Simulation summary

formula, space group, system, theory, remark, result
ScGe2, Cmcm, "(100) surface, 7.7 Å film", optB86b-vdW, -, WF 3.48 eV
magnesium selenite, "Pnma, no. 62", "(100) facet, 8.8 Å slab", DFT (PBEsol), -, E_surf 0.65 J/m2
AgIn3, "P-6m2, no. 187", "(11-20) facet, 8.1 Å slab", HSE06 hybrid DFT, doubtful: it includes the strain energy of another functional's geometry, E_surf 0.34 J/m2
AgCu9, Cmmm, "(100) surface, 3.6 Å film", r2SCAN meta-GGA, -, E_surf 1.60 J/m2
LaSc2Rh9, "C2/m, no. 12", -, PET-OMAD-S (machine-learned potential), -, atomic volume 16.4 Å³/atom
Hf2Co3Ge, -, "slab cut parallel to the (10-10) plane, around 9 Å in thickness, indices relative to the ordered structure's axes", HISS, -, WF 4.00 eV
Ti3MoRh2, P4/mmm, "Zr substituting for Ti (8-fold site), 1 in 12", HSE06 hybrid DFT, -, electronic density of states near the Fermi level (within about 0.4 eV) 0.463 states/eV per atom
MnFe8Pt2Pd, Pm, "neutral Fe vacancy (site 1 of 5), 24-atom cell", r2SCAN meta-GGA, not the ground state, electronic density of states near the Fermi level (within about 0.4 eV) 0.723 states/eV per atom; DOS spin polarization near EF -58.44 %; total magnetic moment per cell 53.3 μB; maximum site-projected spin moment 3.538 μB